Compound & Space group & System & Method & Remark & Result \\
\hline
heavily vanadium-doped SiGe (F-43m, 1.5×10²¹ dopant atoms/cm³ on 6.25% of the germanium sites) & - & non-SOC calculation, ordered alloy host at its undoped r2SCAN lattice constants, periodic neutral impurity array & HSE06 on r2SCAN geometries & not checked against measurements; its carriers are neither clearly free nor bound & normalised unfolded VB group velocity vs. the undoped VB, at the one-hole-per-dopant Fermi level 0.76; fraction of spectral weight preserved in the unfolded valence band at the energy that one hole per impurity atom would reach 64 %; V site projection of the valence band at the Fermi level of one hole per dopant 15 %; valence-band character on the replaced host atom in the undoped crystal at the one-hole-per-dopant Fermi level 3.7 % \\
substitutional Zn on an Hf site near the amorphous HfO2/amorphous InGaZnO4 interface & - & 5.5 Å from interface 2 in a-HfO2, coordinated by 7 O & HSE06 & one site in one model; involves a charge at which the stack's own anions bond to each other; this method missed its lab check; includes rebonding & 1D configuration coordinate offset ΔQ, charge states 0/-2 18.1 amu^½ Å \\
amorphous mixed oxide of indium, gallium and zinc in the atomic proportions 2:1:3 & - & In atom (bonded to 6 O; 2.52 Å from the defect) at interstitial H (charge +1; as a hydroxyl; nearest metals Zn at 2.4 Å, Zn at 2.5 Å, In at 2.5 Å, Ga at 2.7 Å and In at 2.7 Å) & r2SCAN & not checked against measurements; a learned potential made the glass; includes a lasting rearrangement of the glass; without the cell's charged background, about 0.2 eV higher per unit of positive charge; with the core hole its sign may differ & In 1s BE shift (initial state only) vs. mean In BE of the defect-free film -0.14 eV; initial-state indium 1s core-electron binding energy minus that of the same atom without the defect -0.25 eV \\
GaN(10-10), with one NH2 on each top Ga and one H on each top N & - & reaction N-GaMe2* + NH2 → N-GaMe(NH2)* + Me (ligand's substitution by a radical; following N-H* + GaMe3 → N-GaMe2* + CH4; the grafted Ga is bonded to one N and one NH2 of the surface), 0.99 nm² cell & RPBE//r2SCAN+rVV10 & not checked against measurements & activation barrier relative to the adsorbed state 0.98 eV; TS energy vs. separated reactants 1.05 eV; barrier for the back reaction of the adsorbed products 1.75 eV; overall reaction barrier, maximum energy rise from any state to a subsequent state, including product desorption 1.05 eV \\
La2Si2O7 with an amorphous structure & - & reaction La-O + H2 → La-H + H-O of one molecule with one La-O bond, one typical reaction site, bond length 2.53 Å, first shell of the attacked La: 8 O, of the leaving O: 4 La at 93°, 103° and 111° to the bond & rev-vdW-DF2 on r2SCAN+rVV10 geometries & the same calculation in r2SCAN+rVV10 missed its lab check on reaction energies; a learned potential made the glass; other bonds change too; the search is unsure in glasses with a metal; counted from a lower form of the glass & reaction energy ΔE referenced to the isolated molecule and the bare glass, negative if favorable 1.87 eV \\
step RhF6* + Zn* → RhF5* + ZnF* on Rh(111) with a preadsorbed Zn coverage of 15.9 nm⁻² & - & A = 1.01 nm² & r2SCAN+rVV10//rev-vdW-DF2 & the same calculation in rev-vdW-DF2 missed its lab check on clean surfaces' barriers; it may split as it lands; the barrier may be too low, as DFT didn't follow the whole path; a lower minimum lies just before the saddle; DFT didn't follow the whole path; the slab's lower magnetic state isn't used; the top lies below the separated reactants or products & activation barrier with respect to the separately adsorbed reactants -0.18 eV \\
vapor-phase reaction of the amidinate Rh(Me-amd)(CO) with H2S yielding RhH(Me-amd)(SH)(CO) & - & Me-amd: N,N'-dimethylacetamidinate & r2SCAN-D4//ωB97X-D3(BJ) & the same calculation in ωB97M-V missed its lab check on transition metals' reaction enthalpies & enthalpy of reaction at 298 K -152.7 kJ/mol \\
amorphous In3GaZn2O8 with an amorphous Al2O3 overlayer & - & Zn atom (bonded to 4 O at 1.92 to 2.26 Å; 2.6 Å from the defect's centre; 0.9 Å into the amorphous In3GaZn2O8 from the interface) at an O vacancy (charge +2; 0.4 Å into the amorphous Al2O3 from the interface) in a stack & r2SCAN ΔSCF on HSE06 geometries & atoms' shifts narrowly missed their lab check; one small model of the interface; includes a wider rearrangement of the stack & ΔBE (Zn 2p, same atom, with defect minus without) 0.23 eV \\
monoclinic HfO2 & P21/c & Zr–Zr complex (Zr_Hf–Zr_Hf), charge -1, spin 1/2, about C1 symmetry, nucleus: Hf with 7 O at 2.05 to 2.24 Å, 3.43 Å from the atom with the most spin & HSE06 & hardly checked against measurements for such a metal; the isotropic part lacks core polarization & ¹⁷⁷Hf principal hyperfine coupling constant (smallest in magnitude) 14.6 MHz; principal component of A(¹⁷⁷Hf) with the second-largest magnitude 16.4 MHz; ¹⁷⁷Hf A-tensor eigenvalue of largest magnitude 17.1 MHz \\
amorphous oxide of Ga and Zn in the atomic ratio 1:5 & - & Zn atom (bonded to 4 O; 3.53 Å from the defect) at an O vacancy (charge 0; the missing O was bonded to 1 Ga and 3 Zn; nearest metals Ga at 1.6 Å, Zn at 1.7 Å, Zn at 2.6 Å, Zn at 2.8 Å and Ga at 3.2 Å) & LAK on r2SCAN geometries & such values missed their lab check; a learned potential made the glass & ⁶⁷Zn quadrupole coupling C_Q (eQV_zz/h) 24.1 MHz \\
InAl7N8 & Cm & Sr at the Al position, chemically ordered alloy, 2a site, 4 N neighbors, mean bond length 1.91 Å & r2SCAN & this charge state isn't settled & Bader charge on Sr for defect charge state q = +1 1.45 e \\
adsorbate-free c(4×4)β GaAs(001) & - & reaction NH2N(CH3)2(g) → NH2* + N(CH3)2* (dissociative adsorption) at the two atoms of one dimer (bare As and bare As), central dimer of the block, 1.28 nm² surface cell & RPBE//r2SCAN+rVV10 & not checked against measurements; other bonds change too & reaction energy relative to the separated reactants 0.84 eV \\